First-principles data

When Ca₃LiSbO₆ (No. 167) is calculated with r²SCAN, the highest infrared-active longitudinal optical mode frequency is 728 cm-1.
We ran r²SCAN on HfSrSi₃O₉ (No. 188) (remark: signs depend on the cell's orientation) and found that its ionic contribution to the Pockels coefficient r22 is -0.74 pm/V.
We ran r2SCAN+rVV10 on BiCa₃Te (No. 64) (at 300 K) and found that its lattice thermal conductivity is 1.2 W m⁻¹ K⁻¹, its isotope-pure lattice thermal conductivity (LTC) is 1.2 W m⁻¹ K⁻¹, its κ_L at 100 nm grain size is 0.86 W m⁻¹ K⁻¹, its lattice thermal diffusivity is 0.95 mm²/s, its volumetric specific heat at constant volume is 1.23 MJ/(m³ K) and its anharmonic phonon line width in % of frequency (heat-capacity-weighted average) is 2.6.
When half-Heusler PtHoSb (at 300 K) is calculated with r²SCAN, the phonon frequency below which 50% of the heat is carried for a grain size of 100 nm is 71 cm-1 and the phonon frequency below which 90% of the heat is carried for a grain size of 100 nm is 136 cm-1.
We ran r2SCAN + SOC on electrons in the conduction band of LiCs₂PO₄ (No. 36) and found that its maximum power factor divided by relaxation time at 300 K is 2.8 ×10¹⁰ W/(m K² s), its maximum power factor divided by relaxation time at 600 K is 7.5 ×10¹⁰ W/(m K² s) and its maximum power factor divided by relaxation time at 900 K is 13 ×10¹⁰ W/(m K² s).
When electrons in the conduction band of TbAsO₄ (No. 141) is calculated with r2SCAN + SOC, the Seebeck coefficient α for a doping density of 1e+18/cm³ at 300 K is -394 uV/K, the Seebeck coefficient α for a doping density of 1e+19/cm³ at 300 K is -204 uV/K and the Seebeck coefficient α for a doping density of 1e+20/cm³ at 300 K is -65 uV/K.
When positive charge carriers (holes) in SnPdS (No. 29) is calculated with r2SCAN + SOC (remark: The undoped crystal's own electrons and holes change the coefficient by 10 μV/K or more up to 10¹⁹ per cm³ at 300 K, up to 10²⁰ at 600 K and up to 10²⁰ at 900 K, and the second set's often at heavier doping and lower temperature too. Those values, of which some even have their sign reversed, hang on the gap, and on giving electrons and holes the same relaxation time. r2SCAN usually makes a gap too narrow. HSE06 gives these bands a gap of 0.33 eV), the maximum power factor divided by relaxation time at 300 K is 20 ×10¹⁰ W/(m K² s), the maximum power factor divided by relaxation time at 600 K is 47 ×10¹⁰ W/(m K² s) and the maximum power factor divided by relaxation time at 900 K is 61 ×10¹⁰ W/(m K² s).
When AlGaSb₂ (No. 115) (at 600 K) is calculated with r2SCAN+rVV10, the phonon thermal conductivity along the a axis is 17 W m⁻¹ K⁻¹, the lattice thermal conductivity κ_l in the b direction is 17 W m⁻¹ K⁻¹ and the LTC along the c-axis is 16 W m⁻¹ K⁻¹.
We ran r²SCAN on CaVOSe2 (C2/m) and found that its vibrational free energy at 50 K is 39 meV per atom, its vibrational free energy at 100 K is 36 meV per atom, its vibrational free energy at 200 K is 19 meV per atom, its vibrational free energy at 298 K is -7 meV per atom, its vibrational free energy at 600 K is -130 meV per atom and its vibrational free energy at 1000 K is -351 meV per atom.
When cubic Sn₂K₂O₃ is calculated with r²SCAN (remark: signs depend on the cell's orientation), the nonlinear optical coefficient d14 is -1.51 pm/V.
When RbLa2NbO6 (C2/m) is calculated with r²SCAN, the average Rb vibrational frequency ω_av is 105 cm-1, the average La vibrational frequency ω_av is 136 cm-1, the average Nb vibrational frequency ω_av is 272 cm-1 and the average O vibrational frequency ω_av is 387 cm-1.
When GaInZnSe₂S₂ (No. 5) is calculated with r²SCAN, the ε_∞ is 6.03, the ionic contribution to the dielectric constant is 3.37, the n is 2.46, the Δn is 0.035, the normal-incidence reflectance below the band gap is 0.177 and the electronic polarizability is 25.5 Å³ per formula unit.
We ran r²SCAN on CuNiSb₂ (No. 164) and found that its mean on-site force constant Φ_ii of Ni is 114 N/m, its mean on-site force constant Φ_ii of Cu is 69 N/m and its mean on-site force constant Φ_ii of Sb is 113 N/m.
When MgCaBaSbAs (No. 36) is calculated with r2SCAN+rVV10, the theoretical band-gap energy is 0.9 eV.
We ran r²SCAN on AgCu₄Er (No. 216) and found that its dν/dP of the highest-wavenumber mode is 5.3 cm-1/GPa, its Grüneisen parameter of the highest-frequency mode is 2.27, its lowest mode gamma of vibrations at 50 cm-1 or higher is 1.0 and its B_0 is 124 GPa.
We ran r2SCAN+rVV10 on Nd3AgSiSe7 (P63) and found that its mean on-site force constant Φ_ii of Ag is 94 N/m, its mean on-site force constant Φ_ii of Nd is 102 N/m, its mean on-site force constant Φ_ii of Si is 245 N/m and its mean on-site force constant Φ_ii of Se is 117 N/m.